Computed values

bare Cu(100) surface, surface Cu atom (bonded to 8 Cu, and to C of the adsorbate; 0.1 Å above the adsorbate-free surface's top heavy atom) beside intact adsorbed acetylacetone (enol), coverage 0.99 per nm² | r2SCAN+rVV10 | min. Cu-Cu bond distance 2.51 Å | length of the longest copper–copper bond 2.58 Å | substrate–adsorbate bond distance d(Cu–C) 2.06 Å